Simulation summary

Crystal; Space group; System; Functional; Result
IrPd2Sn4; R-3m, rhombohedral; 119Sn Mössbauer spectroscopy; r²SCAN; mean isomer shift against CaSnO3 or SnO2 1.99 mm/s
C10H24Cl3CuN; P-1; -; r2SCAN+rVV10; "mean Bader charge (N) -1.02 e; mean Bader charge (H) 0.05 e; mean Bader charge (Cu) 0.95 e; mean Bader charge (C) 0.07 e; mean Bader charge (Cl) -0.59 e"
MgVF4; Cmmm, orthorhombic; -; HSE06; computed least direct gap 4.05 eV
Ti6Pt7Ga16; Fm-3m, cubic; -; r²SCAN; "plasma frequency 2.12 eV; rms Fermi velocity 2.79 ×10⁵ m/s; resistivity times mean free path 35.2 ×10⁻¹⁶ Ω m²"